Simulation summary

At the ωB97X-D3(BJ) level, the gas-phase oxidative addition Ir(Me-amd)(CO)2 + CH3CH2I → Ir(Me-amd)(C2H5)I(CO)2 (Me-amd: N,N'-dimethylacetamidinate) shows a first reactant's Hirshfeld charge on iridium of 0.06 e, a length of the reacting C–I bond in the second reactant of 2.13 angstrom, a Mayer bond order in reactant 2 of the C–I bond involved in the reaction of 1.03 and a reaction-site C charge in the second reactant from Hirshfeld population analysis of -0.08 e.

At the ωB97X-D3(BJ) level, the oxidative addition [Ir(Me-amd)(CO)₂] + CH₄ → [IrH(Me-amd)(CH₃)(CO)₂] in the gas phase (Me-amd: N,N'-dimethylacetamidinate) shows a first reactant's Hirshfeld charge on iridium of 0.06 e, a length of the reacting C–H bond in the second reactant of 1.10 angstrom, a Mayer bond order in reactant 2 of the C–H bond involved in the reaction of 1.00 and a Hirshfeld charge of the carbon atom in the second reactant of -0.17 e.